Computed values

Ag2TcBr6 (R-3), two-dimensional crystal, 2-layer
functional: HSE03
density of states within about 0.2 eV of the Fermi level: 0.820 states/eV per atom

BaRhIrSn2(100) slab (P4/nmm), slab thickness = 4.6 Å
functional: r2SCAN+SOC
density of states within about 0.2 eV of the Fermi level: 0.591 states/eV per atom